formula, symmetry, case, theory, remark, result
β-Si₃N₄, "P6₃/m, No. 176", Sc_Si, DD-RSH-CAM, -, "nearest-neighbour Sc–N distance, charge state +1 1.94 Å; Sc dopant offset from the lattice site at q = +1 0.12 Å; nearest-neighbour Sc–N distance, charge state 0 1.96 Å; Sc dopant offset from the lattice site at q = 0 0.13 Å; nearest-neighbour Sc–N distance, charge state -1 1.97 Å; Sc dopant offset from the lattice site at q = -1 0.13 Å"
"amorphous mixed oxide of indium, gallium and zinc in the atomic proportions 1:4:1", -, "O atom (bonded to 3 Ga; 3.14 Å from the defect) at an O vacancy holding one H (charge +1; as H on metal; the missing O was bonded to 1 In and 2 Ga; nearest metals Ga at 1.9 Å, In at 2.5 Å, Ga at 2.9 Å, Ga at 2.9 Å and Ga at 3.3 Å)", LAK on r²SCAN geometries, such values missed their lab check; a learned potential made the glass, ¹⁷O quadrupole coupling constant (C_Q) 4.61 MHz
Si3Ge (P-4m2) with Ga on 6.25% of the Ge sites (7.5×10²⁰ cm⁻³), -, "ordered alloy, periodic array of neutral dopants, at the undoped r2SCAN lattice, no spin-orbit coupling", TASK on r²SCAN geometries, not checked against measurements, "band velocity renormalization v/v_undoped at the Fermi surface (corrected for Brillouin-zone folding) 0.99; Bloch spectral weight of the unfolded band at the Fermi level E_F 94 %; contribution of gallium orbitals to the band on the Fermi surface (FS) 4.9 %; projection of the pristine host band onto the atom the dopant replaces, at the Fermi surface 2.2 %"
cubic Rh, "Fm3̄m, No. 225", "Sᵢ, energetically preferred site, S with 6 neighboring Rh", r2SCAN, -, shortest S-Rh interatomic distance 2.14 Å; distance from S to the nearest ideal Rh lattice site 1.90 Å
a shorted capacitor of wurtzite Al0.67Sc0.33N (0001) between Ta-ended TaC(111) electrodes, -, "8 cation planes thick, ordered alloy with zigzag chains of the rarer cation, rock-salt TaC strained to fit the film, abrupt single-domain model", PBEsol with a finer k-mesh on r²SCAN+rVV10 geometries, "the same calculation in r2SCAN+rVV10 missed its lab check; carriers spilled into the film in r2SCAN+rVV10, so barriers and fields reflect a pinned band edge, not the interface; includes any change in the interface's bonding", electron barrier with polarization pointing away from the electrode minus that with it pointing toward the electrode 1.13 eV
In-site-doped InP (F-43m) with 6.1×10²⁰ Be atoms per cm³ (3.12% of that sublattice), -, "neutral dopants in a periodic supercell, lattice constants fixed at the undoped r2SCAN+rVV10 values, without SOC", LAK on r²SCAN geometries, not checked against measurements, hole Fermi energy measured down from the top of the valence band 0.159 eV; conduction band minimum relative to the Fermi level 1.752 eV
the gas-phase ion-pair formation e⁻ + PClBr2 → PBr2⁺ + Cl⁻ + e⁻, -, -, r²SCAN-D4//ωB97X-D3(BJ), not checked against measurements, thermochemical threshold E_th(0 K) 8.07 eV
gaseous TiHF, -, name: fluorohydridotitanium, ωB97M-V//ωB97X-D3(BJ), -, titanium 3d content of the orbital vacated by vertical electron removal 50 %; titanium 4s content of the orbital vacated by vertical electron removal 42 %; residual weight of the vertically ionized orbital after projecting out the occupied free-atom shells 5 %; root-mean-square orbital radius r_rms of the electron removed by vertical ionization 1.5 Å